First-principles data

Q: What does DFT (r2SCAN) give for NaSrCu$_{2}$Sb$_{2}$ (P$\bar{3}$m1)?
A: The r2SCAN square-wire resistivity ρ (w = 8 nm, T = 300 K) is 22.8 μΩ cm.